| compound | symmetry | method | result |
|---|---|---|---|
| ZrPtS4 | #8 | optB86b-vdW | density of states within about 0.2 eV of the Fermi level 0.358 states/eV per atom |
| YNiCuZn | R3m | HISS | density of states within about 0.2 eV of the Fermi level 0.427 states/eV per atom; mean Fermi velocity 7.105 10⁵ m/s |